Simulation summary

Crystal & Space group & Method & Remark & Result \\
\hline
MnFe$_3$PtNi$_3$ & Imm2, orthorhombic & optPBE-vdW & - & density of states within about 0.2 eV of the Fermi level 0.989 states/eV per atom; spin polarisation near the Fermi level 6.22 %; largest spin moment on one atom 2.667 μB \\
AgCu2Cl4 & P-42m & r2SCAN & doubtful: the average over energy may be far from the value at the Fermi level itself, and can even change the other way & density of states within about 0.2 eV of the Fermi level 1.098 states/eV per atom \\
Hf$_2$VB$_6$ & P6/mmm, hexagonal & PBEsol & - & density of states within about 0.2 eV of the Fermi level 0.341 states/eV per atom; shear modulus (Hill average) 229.8 GPa; Young's modulus (Hill average) 536.3 GPa; elastic constant C11 611.2 GPa; elastic constant C12 84.47 GPa; elastic constant C13 152.1 GPa \\
RuCo$_2$Ni$_2$ & C2/m, monoclinic & LDA & - & density of states within about 0.2 eV of the Fermi level 1.527 states/eV per atom; spin polarisation near the Fermi level -17.33 %; largest spin moment on one atom 1.473 μB \\